Computed values

compound, space group, case, method, theoretical band gap E_g [eV], experiment
Pb3Si2C3, P3m1, -, DFT (PBEsol), 0.00, -
ordered AlAs0.5Sb0.5, P3m1, -, mBJ, 1.01, -
PtNi6CuAl8, Pmmm, -, DFT (PBE), 0.00, -
paraelectric LiNbO3, R-3c, -0.5% biaxial strain in the (0001) plane, HSE06@PBE, 4.46, unstrained LiNbO3 (R3c): optical gap = 3.8 eV (optical absorption)